Simulation summary

Crystal	Space group	Case	Method	Remark	Result
ordered Ga0.5Al0.5P	P-4m2, tetragonal	H_{i}	r²SCAN with HSE06 band edges	-	(+/-) CTL above the VBM 1.20 eV; (+/-) CTL below the CBM 1.09 eV
C4H6DyFO6	C2/m	(001) surface, ending in 2 H over O and 2 O, from the bulk band edges	HSE	4f levels left out	ionization energy 7.81 eV
Ca4NiO6	R-3c	(10-11) surface, ending in half a plane of Ni over O	r²SCAN+U	-	out-of-plane displacement of outer nickel atoms (positive away from the slab centre) -0.12 Å
Cs2LiAl3F12	R-3m, rhombohedral	Ba_{Cs}	r²SCAN with HSE06 band edges	-	(+/0) CTL above the VBM 8.65 eV; (+/0) CTL below the CBM 0.96 eV
NiPdGe	P4/nmm, tetragonal	dilute limit of Ir doping	r²SCAN	it replaces Pd	solution enthalpy at the solid solubility limit -0.13 eV; solute relaxation volume -1.8 Å³ per solute atom
CuGePSe	R3m, rhombohedral	(01-12) surface plane, PSe termination above CuGe	r²SCAN	-	work function 5.95 eV
TbFe3(BO3)4	R32	(01-12) surface, ending in O over FeBO (out of TbFeB2O2), O and O, from the bulk band edges	r²SCAN+U	4f levels left out	ionization energy 7.11 eV
TmBi2O4Br	P4/mmm, tetragonal	(102) surface plane, O termination above O and Bi	r²SCAN	-	E_surf 0.58 J/m2
Sr3Ga2As4	C2/c	(10-1) surface, ending in Ga over As, from the bulk band edges	HSE	-	EA 2.42 eV
Sb8Te3	R-3m, rhombohedral	(0001) surface plane, Te termination above Sb	r²SCAN+rVV10	-	work function 4.39 eV
SrZnSb0.5As0.5F	P4/nmm, tetragonal	disordered solid solution	r²SCAN	-	average first-neighbour Zn–As interatomic distance 2.57 Å; average first-neighbour Zn–Sb interatomic distance 2.72 Å
cuspidine (Ca4Si2O7F2)	-	V_{Ca}, crystallographic site 4e, x/a = 0.33, y/b = 0.14, z/c = 0.92	r²SCAN with HSE06 band edges	further charges may be stable	zero-phonon line (ZPL) for electron capture at q = -1 4.05 eV; Franck-Condon shift d_FC for capture of an electron by a center of charge -1 1.43 eV; average vibrational quantum for electron capture by a centre of charge -1 71 meV; lower limit on the Huang–Rhys factor for electron capture by a center of charge -1 20.0; classical barrier for nonradiative electron capture in the -1 charge state 1.20 eV; luminescence band maximum for radiative capture of an electron by the defect with charge -1 2.62 eV